{"formula": "amorphous GaZnO_x (Ga/Zn = 5/1)", "case": "Ga atom (bonded to 4 O; 3.01 Å from the defect) at an O vacancy (charge 0; the missing O was bonded to 2 Ga and 1 Zn; nearest metals Ga at 1.6 Å, Ga at 1.7 Å, Zn at 2.6 Å, Ga at 3.0 Å and Ga at 3.3 Å)", "xc": "LAK on r2SCAN geometries", "remark": "such values missed their lab check; a learned potential made the glass", "⁷¹Ga quadrupolar coupling constant C_Q [MHz]": 13.1}
{"formula": "bare Pt(111)", "case": "ordered monolayer of the phosphonic acid C11H26NO3P (R-PO(OH)2 → RPO3H* + ½ H2, R = 11-aminoundecyl)", "xc": "rev-vdW-DF2", "remark": "not checked against measurements; a small difference, which magnifies errors; at one density or more, includes a rearrangement of the surface", "ΔE_rxn per additional molecule for a coverage change from 4.28 to 5.00 nm⁻² (exothermic if negative) [eV]": -1.7}
{"formula": "adsorbed H2O on Me-amd-precovered (2.5 nm⁻²) Rh(111)", "case": "1.57 nm² cell, Me-amd: N,N'-dimethylacetamidinate", "xc": "optB88-vdW//rev-vdW-DF2", "remark": "the same calculation in rev-vdW-DF2 missed its lab check on clean surfaces; the clean surface's cell may differ in width; it binds differently on the clean surface", "coverage-induced change in adsorption energy from the clean surface (positive if weaker) [eV]": -0.11}
{"formula": "tetragonal P42/nmc Hf0.25Zr0.75O2 with Ba substituting 3.12% of the cation sites and charge-compensating vacancies on 1.56% of the O sites", "case": "relaxed lattice parameters and positions (zero stress), one Zr24Hf7BaO63 SQS, no configurational averaging", "xc": "DFT (PBEsol)", "remark": "the same calculation in r2SCAN+rVV10 missed its lab check; the tetragonal cell is distorted, and is tetragonal only on average", "ε_r^S (static, mean)": 38.1, "ε_min^S (static, smallest principal value)": 26.9, "intermediate principal static dielectric constant at constant strain": 40.2, "largest principal static dielectric constant at fixed strain": 47.3}
{"formula": "monoclinic As2Se3", "sg": "P21/c", "case": "C on Se's site, on the 4e site with 2 As neighbours at a mean 2.41 Å", "xc": "hybrid DFT (HSE06)", "remark": "a lower state may be missing; a charge may not be stable; a further charge may be stable", "highest stable defect charge state [e]": 2}
{"formula": "amorphous In-Ga oxide (In:Ga = 1:2)", "case": "O atom (bonded to 2 In and 2 Ga at 1.85 to 2.37 Å), defect-free, quenched sample 3", "xc": "DFT (r2SCAN)", "remark": "such values missed their lab check; a learned potential made the glass; the sign means little, as η is near 1", "C_Q(¹⁷O) [MHz]": 1.74, "electric field gradient asymmetry parameter": 0.99}
{"formula": "baddeleyite (ZrO2)", "case": "complex of an O-site vacancy and Ca replacing Zr (VO–CaZr), charge +1, spin 1/2, on the O site with 3 Zr at a mean 2.09 Å, about C1 symmetry, nucleus: Zr with 7 O at 2.05 to 2.25 Å, 2.25 Å from the atom with the most spin", "xc": "r2SCAN on HSE06 geometries", "remark": "this charge is never the stable one", "quadrupolar coupling constant of ⁹¹Zr [MHz]": -29.6, "Voronoi atomic spin population ρ [electrons]": -0.014}
{"formula": "amorphous mixed oxide of indium, gallium and zinc in the atomic proportions 3:1:2", "case": "In atom (bonded to 6 O; 3.78 Å from the defect) at two interstitial H from a split H2 (charge 0; as one H on metal and a hydroxyl; the metals nearest to either H are Zn at 1.6 Å, Zn at 1.9 Å, Ga at 2.3 Å, Zn at 2.5 Å and In at 2.7 Å)", "xc": "DFT (r2SCAN)", "remark": "not checked against measurements; a learned potential made the glass; includes a lasting rearrangement of the glass; with the core hole its sign may differ", "In 1s XPS binding energy shift (initial-state approximation) referenced to the mean of all In sites in the defect-free film [eV]": -0.25, "initial-state contribution to the In 1s binding energy shift, referenced to the same atom with no defect present [eV]": -0.32}